DFT results

When Ag on Si's site in diamond cubic Si [Fd-3m] (charge -2, spin 1/2, about C1 symmetry, nucleus: Si with 4 Si at 2.35 to 2.36 Å, 3.84 Å from the atom with the most spin) is calculated with PBEsol on HSE06 geometries, the net spin on the atom (in its Voronoi cell) is 0.019 electrons.